Calculated properties

According to DFT-r2SCAN, tetragonal CuLaP (I4₁md) has a product of resistivity and electron mean free path along the c direction of 22.53 10⁻¹⁶ Ω m². At the DFT-PBEsol level, tetragonal In₂Sr (P4/nmm) (remark: doubtful: two programs disagree under PBEsol) shows a product of resistivity and electron mean free path along the c direction of 101.2 10⁻¹⁶ Ω m². At the DFT-PBEsol level, tetragonal AuMoTi (P4/nmm) shows a product of resistivity and electron mean free path along the c direction of 14.86 10⁻¹⁶ Ω m². According to DFT-r2SCAN, trigonal Al₂B₂La (P3̄m1) (fixed LaAl₂C₂ cell) has a product of resistivity and electron mean free path along the c direction of 14.25 10⁻¹⁶ Ω m². At the DFT-r2SCAN level, BaSrGa4 (P6/mmm) shows a product of resistivity and electron mean free path along the c direction of 70.42 10⁻¹⁶ Ω m². At the DFT-r2SCAN level, tetragonal AuLa₂Sr (P4mm) shows a product of resistivity and electron mean free path along the c direction of 25.60 10⁻¹⁶ Ω m². At the DFT-r2SCAN level, tetragonal AlGeV (P4/nmm) shows a product of resistivity and electron mean free path along the c direction of 42.12 10⁻¹⁶ Ω m². According to DFT-r2SCAN, tetragonal SnTeTi (P4/nmm) (remark: doubtful: two programs disagree under PBEsol) has a product of resistivity and electron mean free path along the c direction of 373.9 10⁻¹⁶ Ω m². At the DFT-PBEsol level, rhombohedral AlPt₃Sc₂ (R3̄m) shows a product of resistivity and electron mean free path along the c direction of 7.060 10⁻¹⁶ Ω m². According to DFT-r2SCAN, tetragonal AuCaSi (P4/nmm) (fixed CaRhSi cell) has a product of resistivity and electron mean free path along the c direction of 37.09 10⁻¹⁶ Ω m². At the DFT-r2SCAN level, tetragonal As₂CaOs₂ (I4/mmm) shows a product of resistivity and electron mean free path along the c direction of 14.91 10⁻¹⁶ Ω m². At the DFT-r2SCAN level, trigonal Cu₂GeNi₂ (P3̄m1) shows a product of resistivity and electron mean free path along the c direction of 8.758 10⁻¹⁶ Ω m².